Calculated properties

Task: estimate the rev-vdW-DF2 result for Sc4Zn3CdSn4 (space group Imm2) (remark: doubtful: it includes the strain energy of another functional's geometry).
Answer: ΔH_mix relative to ScZnSn (P63/mmc) and ScCdSn (P63/mmc) 7.580 meV atom⁻¹

Q: What does DFT (PBEsol) give for orthorhombic Sn₂CdZnSc₂ (space group Amm2) (remark: doubtful: the cell and its end members may not have kept one structure)?
A: The ΔH_mix relative to ScZnSn (P63/mmc) and ScCdSn (P63/mmc) is 17.65 meV atom⁻¹.

Task: estimate the PET-MAD-S 1.6 (machine-learned potential) result for orthorhombic Sn₄Cd₃ZnSc₄ (space group Imm2) (remark: doubtful: the cell and its end members may not have kept one structure).
Answer: ΔH_mix relative to ScZnSn (P63/mmc) and ScCdSn (P63/mmc) 9.768 meV atom⁻¹